Calculated properties

formula  space group  theory  result
perovskite SrBiO₃  -  r2SCAN shifted to the HSE06 gap  refractive index n for 589 nm light polarised at 14° to the c axis 4.32; n (E ∥ b, λ = 589 nm) 4.79; n(589 nm) at 49° from the a axis 4.73
Fe₂PdBr₈  C2/m  r2SCAN+U+rVV10 shifted to the HSE06 gap  n (E ∥ b, λ = 589 nm) 2.18; refractive index n for 589 nm light polarised at 29° to the c axis 2.25; n(589 nm) at 33° from the a axis 2.47
C18H12O4S4  P-1  r2SCAN+rVV10 shifted to the HSE06 gap  refractive index n for 589 nm light polarised at 25° to the c axis 1.74; n(589 nm) at 24° from the a axis 2.06; refractive index at 589 nm for light polarized at 47° to b 2.41
Cs₂MoBr₄Cl₂  C2/m  r2SCAN+U+rVV10 shifted to the HSE06 gap  n(589 nm) nearly ⊥ ab 1.58; refractive index at 589 nm for light polarized at 23° to b 2.19; n(589 nm) at 23° from the a axis 2.24
Cs₂La₂Ti₃O₁₀  Fmm2  r2SCAN shifted to the HSE06 gap  a-axis refractive index at 589 nm 2.15; n (E ∥ b, λ = 589 nm) 2.20; real part of the refractive index for E ∥ c at 589 nm 2.15
Sr₃MgPdO₆  R-3c  r2SCAN shifted to the HSE06 gap  real part of the refractive index at 589 nm with the electric field perpendicular to c 2.11; real part of the refractive index for E ∥ c at 589 nm 2.21
C₁₈H₂₀  P2₁/c  r2SCAN+rVV10 shifted to the HSE06 gap  refractive index n for 589 nm light polarised at 24° to the c axis 1.75; n (E ∥ b, λ = 589 nm) 1.75; n(589 nm) at 50° from the a axis 1.89
Rb₂TlInO₄  P2/m  r2SCAN shifted to the HSE06 gap  refractive index along c* at a wavelength of 589 nm 2.01; n (E ∥ b, λ = 589 nm) 2.13; a-axis refractive index at 589 nm 2.14
C₇H₅Cl₂FN₂O₃  P-1  r2SCAN+rVV10 shifted to the HSE06 gap  n(589 nm) at 21° from the a axis 1.57; refractive index at 589 nm for light polarized at 37° to b 1.85; refractive index n for 589 nm light polarised at 44° to the c axis 1.94
CsNa2TlF6  R3  r2SCAN shifted to the HSE06 gap  real part of the refractive index at 589 nm with the electric field perpendicular to c 1.51; real part of the refractive index for E ∥ c at 589 nm 1.50
Li2AgPtCl8  P-1  r2SCAN shifted to the HSE06 gap  refractive index at 589 nm for light polarized at 49° to b 0.00; n(589 nm) at 40° from the a axis 2.06; refractive index n for 589 nm light polarised at 26° to the c axis 2.42
Bi₃AlS₆  Cmc2₁  r2SCAN+rVV10 shifted to the HSE06 gap  a-axis refractive index at 589 nm 3.77; n (E ∥ b, λ = 589 nm) 3.69; real part of the refractive index for E ∥ c at 589 nm 3.75
Cs2Pb2TeS2  C2/m  r2SCAN+rVV10 shifted to the HSE06 gap  n(589 nm) at 29° from the a axis 2.46; n (E ∥ b, λ = 589 nm) 2.60; refractive index n for 589 nm light polarised at 59° to the c axis 4.28
Tl2ZnGeTe4  I-42m  r2SCAN+rVV10 shifted to the HSE06 gap  real part of the refractive index at 589 nm with the electric field perpendicular to c 3.94; real part of the refractive index for E ∥ c at 589 nm 4.96
C₁₄H₁₂Br₂S₃  P2₁2₁2  r2SCAN+rVV10 shifted to the HSE06 gap  a-axis refractive index at 589 nm 1.92; n (E ∥ b, λ = 589 nm) 2.02; real part of the refractive index for E ∥ c at 589 nm 1.81
C₁₆H₁₆NO₂Ru  P-1  r2SCAN+rVV10 shifted to the HSE06 gap  n(589 nm) at 52° from the a axis 1.84; refractive index at 589 nm for light polarized at 21° to b 1.92; refractive index n for 589 nm light polarised at 17° to the c axis 2.02